Q: What does r2SCAN+rVV10 give for LaBaTlBr6 in P-31c?
A: The average partial charge on thallium by Bader partitioning is 0.73 e, the average partial charge on barium by Bader partitioning is 1.58 e, the average partial charge on lanthanum by Bader partitioning is 2.02 e and the average partial charge on bromine by Bader partitioning is -0.72 e.

Q: What does r2SCAN+rVV10 give for ZnPbCaCl6 in P-31c?
A: The average partial charge on calcium by Bader partitioning is 1.60 e, the average partial charge on lead by Bader partitioning is 1.38 e, the average partial charge on zinc by Bader partitioning is 1.24 e and the average partial charge on chlorine by Bader partitioning is -0.70 e.

Task: estimate the r2SCAN result for CsRuV2O8 in C2/m.
Answer: E_form -2.10 eV/atom

Q: What does r2SCAN give for Al3CuLa3Ge2 in P-62m?
A: The bulk modulus K is 72 GPa.